crystal & symmetry & functional & volume-normalised absorption cross-section of a small spherical particle in water over 400–700 nm [μm²/μm³] & volume-normalised absorption cross-section of a small spherical particle in water over 700–1350 nm [μm²/μm³] \\
\hline
HfZn2Sn intermetallic & P4/mmm, No. 123 & r²SCAN & 11 & 6.6 \\
WFeRu2 intermetallic & P4/mmm, No. 123 & r²SCAN & 7.2 & 2.8 \\
LaPtAl4 intermetallic & Cmcm, No. 63 & r²SCAN & 15 & 4.7 \\
La4BCl4 & C2/m, No. 12 & r2SCAN+rVV10 & 26 & 14 \\
rhodium platinum boride Rh4PtB2 & Ima2, No. 46 & r²SCAN & 16 & 3.4 \\
MgRu2Zn & P4mm & r²SCAN & 7.7 & 1.8 \\
Zr12CuAl3 intermetallic & P4/mmm, No. 123 & r²SCAN & 14 & 3.9 \\
Ag5Zn2Sn & I4/mmm & r²SCAN & 16 & 2.0 \\
Ta2Nb5 & R-3m & r²SCAN & 14 & 4.5 \\
YNiSb2 & P4/nmm & r²SCAN & 18 & 6.1 \\
Sr3Pd2Sn7 intermetallic & Cmmm, No. 65 & r²SCAN & 20 & 5.3 \\
FeIrGa intermetallic & P-62m, No. 189 & r²SCAN & 12 & 3.9 \\
Sc3Ag2Al4 & C2/m & r²SCAN & 20 & 6.0 \\
MgNi4Al3 & P4/mmm & r²SCAN & 22 & 7.7 \\
Zr2BBr2 & R-3m, No. 166 & r2SCAN+rVV10 & 14 & 12 \\
lithium calcium tantalum oxide Li2Ca2Ta3O10 & I4/mmm, No. 139 & r²SCAN & 1.6 & 25 \\